Calculated properties

compound & case & method & remark & result \\
\hline
amorphous Si$_3$N$_4$ with 4.3×10¹⁴ cm⁻² NH$_2$ and 4.3×10¹⁴ cm⁻² NH & reaction N-H* + Ru(tmm)(CO)3 → N-Ru(CO)3(tmm·H)* (Ru(tmm)(CO)3 = tricarbonyl(trimethylenemethane)ruthenium) at a full inhibitor layer of 1,2-ethanedithiol (bound by ethanedithiol + NH2* → C2H5S2* + NH3; 3.4 per nm²), 1.16 nm² supercell & rev-vdW-DF2//r2SCAN+rVV10 & not checked against measurements; from a constrained structure, not a true saddle; its edge-sharing tetrahedra may be unusually reactive; one patch of a glass that a learned potential made; the reference layer relaxed to a lower form; the slab has a lower form; the true top may be higher & E$_{TS}$ relative to the separated reactants 1.90 eV; increase in TS energy caused by the inhibitor, relative to the uninhibited surface, each at its best site 1.51 eV \\
bare TiN(100) surface & reaction Ru(tmm)(CO)3 → Ru(tmm)(CO)2* + CO* (Ru(tmm)(CO)3 = tricarbonyl(trimethylenemethane)ruthenium) at a full inhibitor layer of benzoic acid (bound by PhCOOH → C7H5O2* + ½ H2; 5.6 per nm²), less one molecule per cell,, 1.78 nm² supercell & optB88-vdW//r2SCAN+rVV10 & not checked against measurements; from a constrained structure, not a true saddle; other bonds change too & E$_{TS}$ relative to the separated reactants 3.82 eV; reaction barrier from the adsorbed state 4.34 eV; increase in TS energy caused by the inhibitor, relative to the uninhibited surface, each at its best site 4.40 eV \\
hydroxylated monoclinic HfO2(-111), with 2.3 terminal OH and 2.3 bridging OH per nm² & reaction O-H* + MoO2Cl2 → O-MoO2Cl* + HCl at a full inhibitor layer of butanethiol (bound by BuSH + OH* → C4H9S* + H2O; 3.8 per nm²), less one molecule per cell,, 1.31 nm² cell & HSE06-D3(BJ)//r2SCAN+rVV10 & not checked against measurements; from a constrained structure, not a true saddle & E$_{TS}$ relative to the separated reactants -0.89 eV; reaction barrier from the adsorbed state 1.31 eV; increase in TS energy caused by the inhibitor, relative to the uninhibited surface, each at its best site 1.10 eV \\
W (110), bare & reaction Hf(MeCp)2Me2 → Hf(MeCp)Me2* + MeCp* (Hf(MeCp)2Me2 = dimethylbis(methylcyclopentadienyl)hafnium) at a full inhibitor layer of butanethiol (bound by BuSH → C4H9S* + ½ H2; 6.1 per nm²), 1.48 nm² supercell & rev-vdW-DF2//r2SCAN+rVV10 & not checked against measurements; a structure isn't fully relaxed; a surface atom is drawn up, over an unknown barrier; its electronic state is in doubt; the inhibitors move aside, over an unknown barrier; the top may be a constrained point on the way into the layer & E$_{TS}$ relative to the separated reactants 9.55 eV \\